monoclinic ScSb₃SeTe₅ in Pm, No. 6 / r2SCAN+D3(BJ) / calculated lowest direct band-gap energy E_dir: 0.770 eV
beta-tin in I4₁/amd, No. 141, -1% uniaxial strain along [001] / GFN1-xTB (tight binding) / wavenumber of the lowest-lying optical phonon at the Brillouin zone centre (negative if imaginary): -57.49 1/cm
rhombohedral indium(III) sulfide in R3̄c, No. 167, +1% biaxial strain in the (10-10) plane, other dimensions held / r2SCAN+D4 / strain energy per atom: 2.318 meV atom⁻¹ / average in-plane normal stress (+ tensile, − compressive): 1.831 GPa
SrV2PdO8 in P-3 / r2SCAN / CBM effective mass: 2.85 m0
Mo3Rh5 in Amm2 / N12 (remark: doubtful: the average over energy may be far from the value at the Fermi level itself, and can even change the other way) / N(E) within ~0.2 eV of EF: 0.873 states/eV per atom
cubic Ti₆PdSb in Pm3̄, No. 200 / rSCAN / ΔEf: -0.40 eV/atom
GaAl3As3Sb in Pmm2 / PBEsol / CBM effective mass: 0.11 m0
Li3SbSeS3 in Cm / PBEsol / ⟨ε∞⟩: 5.098 / directionally averaged long-wavelength refractive index: 2.258
monoclinic ordered LuAl₀.₅In₀.₅O₃ in P2₁/c, No. 14 / r2SCAN+rVV10 / mean atomic volume: 11.1 Å^3/atom
NbHfB2 in Amm2 / PBEsol / λ: 0.300 / conduction-electron mean free path at room temperature: 9.668 nm
Cd5Se3Te2 in Imm2 / r2SCAN / wavenumber of the lowest-lying optical phonon at the Brillouin zone centre (negative if imaginary): 30.83 1/cm
cubic Cu₂Sn in Fm3̄m, No. 225 / RPA@r2SCAN / ΔEf: 0.22 eV/atom